* gas-phase dissociation InMe(NH3) → In(NH3) + CH3: B2GP-PLYP-D3(BJ)//ωB97X-D3(BJ) (remark: not checked against measurements) bond dissociation energy (BDE) at 0 K 2.22 eV
* the gas-phase dissociation ZnH(OMe) → ZnH + OCH3: r2SCAN-D4//ωB97X-D3(BJ) (remark: not checked against measurements) bond dissociation energy (BDE) at 0 K 3.49 eV
* unimolecular decomposition of CF3CH2OH(g) to OCH2CF3(g) and H(g), parent molecule: 2,2,2-trifluoroethanol: B2GP-PLYP-D3(BJ)//ωB97X-D3(BJ) (remark: not checked against measurements) bond dissociation energy (BDE) at 0 K 4.44 eV
* unimolecular decomposition of TaI5(g) to TaI4(g) and I(g): PBE0-D3(BJ)//ωB97X-D3(BJ) (remark: not checked against measurements) bond dissociation energy (BDE) at 0 K 2.02 eV
* BCl3(NH3)(g) dissociating to BCl3(g) and NH3(g): CCSD(T)//ωB97X-D3(BJ) (remark: not checked against measurements) bond dissociation energy (BDE) at 0 K 1.00 eV
* the gas-phase dissociation CF3OCH3 → CH3OCF2 + F, parent molecule: methyl trifluoromethyl ether: PBE0-D3(BJ)//ωB97X-D3(BJ) (remark: not checked against measurements) bond dissociation energy (BDE) at 0 K 5.30 eV
* the gas-phase dissociation CF3OCHF2 → CHF2O + CF3, parent molecule: difluoromethyl trifluoromethyl ether: CCSD(T)//ωB97X-D3(BJ) (remark: not checked against measurements) bond dissociation energy (BDE) at 0 K 4.51 eV
* the gas-phase dissociation CaH → Ca + H: B2GP-PLYP-D3(BJ)//ωB97X-D3(BJ) (remark: not checked against measurements) bond dissociation energy (BDE) at 0 K 1.56 eV
* the gas-phase dissociation SbCl2(SMe) → SbCl2 + SMe: PBE0-D3(BJ)//ωB97X-D3(BJ) (remark: not checked against measurements) bond dissociation energy (BDE) at 0 K 2.52 eV
* unimolecular decomposition of CH3Br(g) to CH2Br(g) and H(g): ωB97M-V//ωB97X-D3(BJ) (remark: not checked against measurements) bond dissociation energy (BDE) at 0 K 4.26 eV
* unimolecular decomposition of YCl3(PH3)(g) to YCl2(PH3)(g) and Cl(g): r2SCAN-D4//ωB97X-D3(BJ) (remark: not checked against measurements) bond dissociation energy (BDE) at 0 K 5.59 eV
* gas-phase dissociation Hf(tBu)Cl3 → HfCl3 + tBu: ωB97M-V//ωB97X-D3(BJ) (remark: not checked against measurements) bond dissociation energy (BDE) at 0 K 2.99 eV
* Pt(C2H4)(CO)2(g) dissociating to Pt(CO)2(g) and C2H4(g): ωB97M-V//ωB97X-D3(BJ) (remark: not checked against measurements) bond dissociation energy (BDE) at 0 K 1.13 eV
* the gas-phase dissociation SeO2 → SeO + O: ωB97M-V//ωB97X-D3(BJ) (remark: not checked against measurements) bond dissociation energy (BDE) at 0 K 3.97 eV
* the gas-phase dissociation PtMe2(cod) → PtMe(cod) + CH3, cod: 1,5-cyclooctadiene: PBE0-D3(BJ)//ωB97X-D3(BJ) (remark: not checked against measurements) bond dissociation energy (BDE) at 0 K 2.99 eV
* the gas-phase dissociation RhCp(CO)(PH3) → Rh(CO)(PH3) + Cp: PBE0-D3(BJ)//ωB97X-D3(BJ) (remark: not checked against measurements) bond dissociation energy (BDE) at 0 K 3.53 eV
* gas-phase dissociation AlMe(OH) → AlMe + OH: r2SCAN-D4//ωB97X-D3(BJ) (remark: not checked against measurements) bond dissociation energy (BDE) at 0 K 4.18 eV
* gas-phase dissociation Hnacnac → CH3NC(CH3)CHCCH3 + NHMe, parent molecule: N,N'-dimethyl-2,4-pentanediimine (enamine): r2SCAN-D4//ωB97X-D3(BJ) (remark: not checked against measurements) bond dissociation energy (BDE) at 0 K 4.17 eV
* unimolecular decomposition of TaI3(g) to TaI2(g) and I(g): CCSD(T)//ωB97X-D3(BJ) (remark: not checked against measurements; a ground state's spin is unsure) bond dissociation energy (BDE) at 0 K 3.28 eV
* the gas-phase dissociation AlCl2(Me-amd) → AlCl(Me-amd) + Cl, Me-amd: N,N'-dimethylacetamidinato: PBE0-D3(BJ)//ωB97X-D3(BJ) (remark: not checked against measurements) bond dissociation energy (BDE) at 0 K 5.22 eV
* the gas-phase dissociation AgCl(N2) → Ag(N2) + Cl: PBE0-D3(BJ)//ωB97X-D3(BJ) (remark: not checked against measurements; a ligand is only loosely held, with no true bond) bond dissociation energy (BDE) at 0 K 3.63 eV
* the gas-phase dissociation SnH3(CF3) → SnH2(CF3) + H: r2SCAN-D4//ωB97X-D3(BJ) (remark: not checked against measurements) bond dissociation energy (BDE) at 0 K 3.10 eV
* gas-phase dissociation AlCl2(NEt2) → AlCl2 + NEt2: B2GP-PLYP-D3(BJ)//ωB97X-D3(BJ) (remark: not checked against measurements) bond dissociation energy (BDE) at 0 K 3.99 eV
* gas-phase dissociation AlH2Et → AlH2 + C2H5: r2SCAN-D4//ωB97X-D3(BJ) (remark: not checked against measurements) bond dissociation energy (BDE) at 0 K 2.93 eV
* the gas-phase dissociation 2-C4F8 → CF3CFCCF3 + F, parent molecule: (E)-octafluoro-2-butene: B2GP-PLYP-D3(BJ)//ωB97X-D3(BJ) (remark: not checked against measurements) bond dissociation energy (BDE) at 0 K 5.01 eV
* gas-phase dissociation TiF4(NMe3) → TiF3(NMe3) + F: B2GP-PLYP-D3(BJ)//ωB97X-D3(BJ) (remark: not checked against measurements) bond dissociation energy (BDE) at 0 K 5.38 eV
* IrO2(OH)2(g) dissociating to IrO2(OH)(g) and OH(g): r2SCAN-D4//ωB97X-D3(BJ) (remark: not checked against measurements) bond dissociation energy (BDE) at 0 K 1.93 eV
* the gas-phase dissociation RuF2Cl2 → RuF2Cl + Cl: CCSD(T)//ωB97X-D3(BJ) (remark: not checked against measurements; some of this molecule's thresholds have a large triples correction; a ground state's spin is unsure) bond dissociation energy (BDE) at 0 K 2.11 eV
* unimolecular decomposition of GeCl3Br(g) to GeCl2Br(g) and Cl(g): CCSD(T)//ωB97X-D3(BJ) (remark: not checked against measurements) bond dissociation energy (BDE) at 0 K 3.78 eV
* gas-phase dissociation AlMe(OH) → Al(OH) + CH3: PBE0-D3(BJ)//ωB97X-D3(BJ) (remark: not checked against measurements) bond dissociation energy (BDE) at 0 K 1.51 eV
* unimolecular decomposition of CoOBr2(g) to CoBr2(g) and O(g): B2GP-PLYP-D3(BJ)//ωB97X-D3(BJ) (remark: not checked against measurements) bond dissociation energy (BDE) at 0 K 1.14 eV
* gas-phase dissociation TaO(OMe) → TaO + OCH3: PBE0-D3(BJ)//ωB97X-D3(BJ) (remark: not checked against measurements) bond dissociation energy (BDE) at 0 K 4.58 eV